Ge(111), with one H on each top Ge atom, after adsorbing 6.4 H per nm², 1.25 nm² cell by r²SCAN+rVV10 (remark: a rebuilt layer, which a real surface needn't reach; from a provisional projection) → mean H-Ge ICOHP for added H bonded to 1 Ge -6.00 eV, average H–Ge ICOBI of added H atoms coordinated to 1 Ge 0.95